Calculated properties

| Formula | Symmetry | Case | Method | Remark | Result |
|---|---|---|---|---|---|
| bare α-MoO3(010) | - | ligand transfer O* + MoF6 → O-MoF5* + F*, which hands F to a top Mo atom (originally bonded to 6 O), 1.29 nm² cell | transition-state theory on HSE06-D3(BJ)//r²SCAN+rVV10 | not checked against measurements; a higher saddle may lie on the way; a lower path may exist; the slab may be too thin | log10 of the rate of crossing the barrier in s⁻¹ (from the gas at 1 Torr, per free site, 150 °C) -9.7; log10 of the rate of crossing the barrier in s⁻¹ (from the gas at 1 Torr, per free site, 250 °C) -7.7; log10 of the rate of crossing the barrier in s⁻¹ (from the gas at 1 Torr, per free site, 350 °C) -6.3; log10 of the rate constant of crossing the barrier in s⁻¹ (from the adsorbed state, 150 °C) -2.4; log10 of the rate constant of crossing the barrier in s⁻¹ (from the adsorbed state, 250 °C) 0.2; log10 of the rate constant of crossing the barrier in s⁻¹ (from the adsorbed state, 350 °C) 2.0 |
| BH3* + F* → BH2* + HF* on Ir(111) (7.8 F/nm² precoverage) | - | simulation cell of 1.03 nm² in the surface plane | RPBE//rev-vdW-DF2 | - | activation barrier from the separately adsorbed reactants 0.63 eV; energy of the transition state less that on the clean surface, both relative to the gas 0.25 eV |
| YPd2Ga | Pnma, #62 | crystal structure from r²SCAN, lattice constants ordered c < b < a | r²SCAN | - | product ρλ of resistivity and mean free path (constant mean free path, along a) 21.4 ×10⁻¹⁶ Ω m²; product ρλ of resistivity and mean free path (constant mean free path, along b) 11.2 ×10⁻¹⁶ Ω m²; product ρλ of resistivity and mean free path (constant mean free path, along c) 22.3 ×10⁻¹⁶ Ω m²; product ρλ of resistivity and mean free path (constant mean free path, from the conductivity's mean over directions) 16.6 ×10⁻¹⁶ Ω m² |
| gaseous PHCl | - | name: chlorohydridophosphorus | binary-encounter-Bethe (BEB) theory on Hartree-Fock orbitals with an ωB97M-V threshold | not checked against measurements | total electron-impact ionization cross section at 10 eV 0.101 Å²; total electron-impact ionization cross section at 12 eV 0.423 Å²; total electron-impact ionization cross section at 15 eV 1.30 Å²; total electron-impact ionization cross section at 20 eV 3.10 Å²; total electron-impact ionization cross section at 30 eV 5.37 Å²; total electron-impact ionization cross section at 50 eV 6.96 Å² |
| NbBe12 | I4/mmm, #139 | r2SCAN-relaxed structure | r²SCAN + SOC + Boltzmann transport with a constant mean free path | not checked against measurements | transverse orbital magnetoresistance Δρ/ρ (averaged over three axes, with field times mean free path at 100 T nm) 2.3 %; transverse orbital magnetoresistance Δρ/ρ (averaged over three axes, with field times mean free path at 1000 T nm) 49 %; longitudinal orbital magnetoresistance Δρ/ρ (averaged over three axes, with field times mean free path at 100 T nm) 1.1 %; longitudinal orbital magnetoresistance Δρ/ρ (averaged over three axes, with field times mean free path at 1000 T nm) 24 % |
| tungsten carbide (WC) | P-6m2, #187 | nickel diffusing by the vacancy mechanism, C sublattice, paired with V_C, rich limits at the elemental references or the onset of spontaneous vacancy formation, other compounds not considered | optB86b-vdW on r²SCAN geometries | the same calculation in r2SCAN missed its lab check; diffusion in real samples may be far faster | activation energy of diffusion with equilibrium vacancies (W-rich) 4.30 eV; activation energy of diffusion with equilibrium vacancies (C-rich) 4.79 eV |
| amorphous oxide with a metal composition of In:Ga:Zn = 2:3:1 | - | In atom (bonded to 4 O; 3.73 Å from the defect) at interstitial H (charge +1; as a hydroxyl; nearest metals Ga at 2.4 Å, In at 2.6 Å, In at 2.9 Å, Zn at 3.0 Å and Ga at 3.1 Å) | LAK on r²SCAN geometries | such values missed their lab check, which had only other elements; a learned potential made the glass; includes a lasting rearrangement of the glass | quadrupole coupling C_Q of ¹¹⁵In -174 MHz |
| reactant complex of the gas-phase insertion MoH2Cp2 + SiH2 → MoH(SiH3)Cp2 | - | in the singlet electronic state | r²SCAN-D4//ωB97X-D3(BJ) | not checked against measurements | enthalpy at 298 K relative to the separated reactants -113.6 kJ/mol |
| 4H-SiC(0001) with all other sites capped by H | - | reaction H(g) + CH3* → CH4(g) (abstraction by a radical) at a surface Si atom, neighbouring Si capped by H, 0.98 nm² simulation cell | HSE06-D3(BJ)//r²SCAN+rVV10 with a CCSD(T) cluster correction | r2SCAN+rVV10 missed its lab check on barriers | activation barrier (from the adsorbed state) 1.18 eV; transition-state energy (relative to the separated reactants) 1.16 eV; reverse barrier (from the adsorbed products) 2.00 eV |
| MgO(100) (clean surface) | - | etch step CH3Cl(g) → CH3 (on 1 O) + Cl (on 1 Mg) (CH3Cl breaking its C-Cl bond), periodic slab with a lateral area of 1.41 nm² | HSE06-D3(BJ)//r²SCAN+rVV10 | - | calculated gap of the thin slab with its surface states (before the step) 4.87 eV; highest occupied level of the slab (before the step, relative to vacuum) -6.11 eV; lowest unoccupied level of the slab (before the step, relative to vacuum) -1.24 eV; calculated gap of the thin slab with its surface states (at the transition state) 3.13 eV; calculated gap of the thin slab with its surface states (with the products adsorbed) 4.24 eV |
| atomic Br adsorbed on Si-terminated TiSi(210) (axes b < c < a) | - | - | optB88-vdW//rev-vdW-DF2 | the same calculation in rev-vdW-DF2 missed its lab check | adsorption energy (negative if bound) -3.27 eV; formation energy (against HBr(g) and H2(g)) -1.65 eV |
| bare Mo(110) | - | N atom (in NH2; bonded to 2 H, and to 2 Mo of the surface; one of 2 alike) of the adsorbed product of the step N2H4 → NH2* + NH2* (N2H4 dissociates at its N-N bond), coverage 0.89 per nm² | r²SCAN ΔSCF on r²SCAN+rVV10 geometries | not checked against measurements; the product may have lower forms | core-level N 1s binding-energy shift (relative to N bonded to 2 H and N in gaseous N2H4, after adding the adsorbate-free surface's work function) -3.29 eV; initial-state part of the N 1s shift (relative to N bonded to 2 H and N in gaseous N2H4, after adding the adsorbate-free surface's work function) 0.72 eV; final-state (screening) part of the N 1s shift (relative to N bonded to 2 H and N in gaseous N2H4, after adding the adsorbate-free surface's work function) -4.01 eV |